First-principles data

1T-HfSe2 [P-3m1], holes by r²SCAN+SOC (remark: The undoped crystal's own electrons and holes change the coefficient by 10 μV/K or more up to 10¹⁸ per cm³ at 600 K and up to 10¹⁹ at 900 K, and the second set's often at heavier doping and lower temperature too. Those values hang on the gap, and on giving electrons and holes the same relaxation time. r2SCAN usually makes a gap too narrow. HSE06 gives these bands a gap of 0.96 eV) → Seebeck coefficient at 900 K (doping 1e+18 per cm³) 39 μV/K, Seebeck coefficient at 900 K (doping 1e+19 per cm³) 332 μV/K, Seebeck coefficient at 900 K (doping 1e+20 per cm³) 247 μV/K, Seebeck coefficient at 900 K (doping 1e+21 per cm³) 93 μV/K
Ag6MgF8 [R-3], n-type conduction by r²SCAN+SOC (remark: The undoped crystal's own electrons and holes change the coefficient by 10 μV/K or more up to 10¹⁸ per cm³ at 900 K, and the second set's often at heavier doping and lower temperature too. Those values hang on the gap, and on giving electrons and holes the same relaxation time. r2SCAN usually makes a gap too narrow. HSE06 gives these bands a gap of 2.28 eV) → Seebeck coefficient at 900 K (doping 1e+18 per cm³) -486 μV/K, Seebeck coefficient at 900 K (doping 1e+19 per cm³) -353 μV/K, Seebeck coefficient at 900 K (doping 1e+20 per cm³) -170 μV/K
Ag2CdSiTe2Se2 [Fmm2], holes by HSE06+SOC → Seebeck coefficient at 900 K (doping 1e+18 per cm³) 614 μV/K, Seebeck coefficient at 900 K (doping 1e+19 per cm³) 493 μV/K, Seebeck coefficient at 900 K (doping 1e+20 per cm³) 299 μV/K, Seebeck coefficient at 900 K (doping 1e+21 per cm³) 116 μV/K
NaBeB3O6 [Pna21], n-type conduction by r²SCAN+SOC → Seebeck coefficient at 900 K (doping 1e+18 per cm³) -572 μV/K, Seebeck coefficient at 900 K (doping 1e+19 per cm³) -375 μV/K, Seebeck coefficient at 900 K (doping 1e+20 per cm³) -187 μV/K
silver triflate (AgCSO3F3) [R-3], valence-band holes by HSE06+SOC → Seebeck coefficient at 900 K (doping 1e+18 per cm³) 763 μV/K, Seebeck coefficient at 900 K (doping 1e+19 per cm³) 564 μV/K, Seebeck coefficient at 900 K (doping 1e+20 per cm³) 366 μV/K, Seebeck coefficient at 900 K (doping 1e+21 per cm³) 164 μV/K
BaBi2O6 [Fddd], valence-band holes by r²SCAN+SOC → Seebeck coefficient at 900 K (doping 1e+18 per cm³) 825 μV/K, Seebeck coefficient at 900 K (doping 1e+19 per cm³) 628 μV/K, Seebeck coefficient at 900 K (doping 1e+20 per cm³) 431 μV/K, Seebeck coefficient at 900 K (doping 1e+21 per cm³) 243 μV/K
Ag4SnP10 [R3m], holes by HSE06+SOC → Seebeck coefficient at 900 K (doping 1e+18 per cm³) -30 μV/K, Seebeck coefficient at 900 K (doping 1e+19 per cm³) 12 μV/K, Seebeck coefficient at 900 K (doping 1e+20 per cm³) 131 μV/K
NaNbN2 [R-3m], holes by HSE06+SOC → Seebeck coefficient at 900 K (doping 1e+18 per cm³) 704 μV/K, Seebeck coefficient at 900 K (doping 1e+19 per cm³) 506 μV/K, Seebeck coefficient at 900 K (doping 1e+20 per cm³) 314 μV/K, Seebeck coefficient at 900 K (doping 1e+21 per cm³) 156 μV/K
Ba2MgMoO6 [Fm-3m], valence-band holes by HSE06+SOC → Seebeck coefficient at 900 K (doping 1e+18 per cm³) 858 μV/K, Seebeck coefficient at 900 K (doping 1e+19 per cm³) 659 μV/K, Seebeck coefficient at 900 K (doping 1e+20 per cm³) 461 μV/K, Seebeck coefficient at 900 K (doping 1e+21 per cm³) 263 μV/K
Ga3AsTe2Se [Cm], valence-band holes by HSE06+SOC → Seebeck coefficient at 900 K (doping 1e+18 per cm³) 618 μV/K, Seebeck coefficient at 900 K (doping 1e+19 per cm³) 422 μV/K, Seebeck coefficient at 900 K (doping 1e+20 per cm³) 238 μV/K, Seebeck coefficient at 900 K (doping 1e+21 per cm³) 97 μV/K
minyulite (KAl2(PO4)2F·4H2O), valence-band holes by r²SCAN+SOC (remark: The holes are so heavy that they may hop rather than move in bands, which the calculation assumes) → Seebeck coefficient at 900 K (doping 1e+18 per cm³) 851 μV/K, Seebeck coefficient at 900 K (doping 1e+19 per cm³) 652 μV/K, Seebeck coefficient at 900 K (doping 1e+20 per cm³) 454 μV/K, Seebeck coefficient at 900 K (doping 1e+21 per cm³) 253 μV/K
YCuSnSeS2 [Cmcm], n-type conduction by r²SCAN+SOC (remark: The undoped crystal's own electrons and holes change the coefficient by 10 μV/K or more up to 10¹⁸ per cm³ at 900 K, and the second set's often at heavier doping and lower temperature too. Those values hang on the gap, and on giving electrons and holes the same relaxation time. r2SCAN usually makes a gap too narrow. HSE06 gives these bands a gap of 1.69 eV) → Seebeck coefficient at 900 K (doping 1e+18 per cm³) -656 μV/K, Seebeck coefficient at 900 K (doping 1e+19 per cm³) -485 μV/K, Seebeck coefficient at 900 K (doping 1e+20 per cm³) -288 μV/K, Seebeck coefficient at 900 K (doping 1e+21 per cm³) -111 μV/K
wolframite-type magnesium molybdate [P2/c], n-type conduction by r²SCAN+SOC → Seebeck coefficient at 900 K (doping 1e+18 per cm³) -768 μV/K, Seebeck coefficient at 900 K (doping 1e+19 per cm³) -570 μV/K, Seebeck coefficient at 900 K (doping 1e+20 per cm³) -373 μV/K, Seebeck coefficient at 900 K (doping 1e+21 per cm³) -189 μV/K
SrLaScO4 [Cmc21], valence-band holes by r²SCAN+SOC → Seebeck coefficient at 900 K (doping 1e+18 per cm³) 807 μV/K, Seebeck coefficient at 900 K (doping 1e+19 per cm³) 609 μV/K, Seebeck coefficient at 900 K (doping 1e+20 per cm³) 411 μV/K, Seebeck coefficient at 900 K (doping 1e+21 per cm³) 222 μV/K
MgZnSeS [P3m1], n-type conduction by HSE06+SOC → Seebeck coefficient at 900 K (doping 1e+18 per cm³) -421 μV/K, Seebeck coefficient at 900 K (doping 1e+19 per cm³) -230 μV/K, Seebeck coefficient at 900 K (doping 1e+20 per cm³) -82 μV/K
Ga3AsTeSe2 [Cm], n-type conduction by HSE06+SOC → Seebeck coefficient at 900 K (doping 1e+18 per cm³) -393 μV/K, Seebeck coefficient at 900 K (doping 1e+19 per cm³) -217 μV/K, Seebeck coefficient at 900 K (doping 1e+20 per cm³) -113 μV/K
BaSnSi2O6 [Cmcm], n-type conduction by r²SCAN+SOC → Seebeck coefficient at 900 K (doping 1e+18 per cm³) -682 μV/K, Seebeck coefficient at 900 K (doping 1e+19 per cm³) -484 μV/K, Seebeck coefficient at 900 K (doping 1e+20 per cm³) -289 μV/K, Seebeck coefficient at 900 K (doping 1e+21 per cm³) -120 μV/K
Mg14CdZnO16 [Pmmm], valence-band holes by HSE06+SOC → Seebeck coefficient at 900 K (doping 1e+18 per cm³) 619 μV/K, Seebeck coefficient at 900 K (doping 1e+19 per cm³) 420 μV/K, Seebeck coefficient at 900 K (doping 1e+20 per cm³) 222 μV/K, Seebeck coefficient at 900 K (doping 1e+21 per cm³) 43 μV/K
C7H6CuIN4 [C2], n-type conduction by r²SCAN+SOC (remark: The electrons are so heavy that they may hop rather than move in bands, which the calculation assumes) → Seebeck coefficient at 900 K (doping 1e+18 per cm³) -785 μV/K, Seebeck coefficient at 900 K (doping 1e+19 per cm³) -594 μV/K, Seebeck coefficient at 900 K (doping 1e+20 per cm³) -395 μV/K, Seebeck coefficient at 900 K (doping 1e+21 per cm³) -190 μV/K
SrAgScTe3 [P21/m], valence-band holes by r²SCAN+SOC (remark: The undoped crystal's own electrons and holes change the coefficient by 10 μV/K or more up to 10¹⁸ per cm³ at 600 K and up to 10¹⁹ at 900 K, and the second set's often at heavier doping and lower temperature too. Those values hang on the gap, and on giving electrons and holes the same relaxation time. r2SCAN usually makes a gap too narrow. HSE06 gives these bands a gap of 0.81 eV) → Seebeck coefficient at 900 K (doping 1e+18 per cm³) 34 μV/K, Seebeck coefficient at 900 K (doping 1e+19 per cm³) 261 μV/K, Seebeck coefficient at 900 K (doping 1e+20 per cm³) 211 μV/K, Seebeck coefficient at 900 K (doping 1e+21 per cm³) 79 μV/K
KBa4Sb3O [I4/mcm], valence-band holes by r²SCAN+SOC (remark: The undoped crystal's own electrons and holes change the coefficient by 10 μV/K or more up to 10¹⁸ per cm³ at 900 K, and the second set's often at heavier doping and lower temperature too. Those values hang on the gap, and on giving electrons and holes the same relaxation time. r2SCAN usually makes a gap too narrow. HSE06 gives these bands a gap of 1.59 eV) → Seebeck coefficient at 900 K (doping 1e+18 per cm³) 220 μV/K, Seebeck coefficient at 900 K (doping 1e+19 per cm³) 547 μV/K, Seebeck coefficient at 900 K (doping 1e+20 per cm³) 357 μV/K, Seebeck coefficient at 900 K (doping 1e+21 per cm³) 149 μV/K
SrZr2F10 [C2/c], holes by HSE06+SOC (remark: The holes are so heavy that they may hop rather than move in bands, which the calculation assumes) → Seebeck coefficient at 900 K (doping 1e+18 per cm³) 840 μV/K, Seebeck coefficient at 900 K (doping 1e+19 per cm³) 641 μV/K, Seebeck coefficient at 900 K (doping 1e+20 per cm³) 443 μV/K, Seebeck coefficient at 900 K (doping 1e+21 per cm³) 243 μV/K
Sr3GaP3 [Cmce], electrons by HSE06+SOC → Seebeck coefficient at 900 K (doping 1e+18 per cm³) -571 μV/K, Seebeck coefficient at 900 K (doping 1e+19 per cm³) -375 μV/K, Seebeck coefficient at 900 K (doping 1e+20 per cm³) -195 μV/K, Seebeck coefficient at 900 K (doping 1e+21 per cm³) -74 μV/K
Mg2ZnSe2S [Cmc21], n-type conduction by HSE06+SOC → Seebeck coefficient at 900 K (doping 1e+18 per cm³) -435 μV/K, Seebeck coefficient at 900 K (doping 1e+19 per cm³) -243 μV/K, Seebeck coefficient at 900 K (doping 1e+20 per cm³) -88 μV/K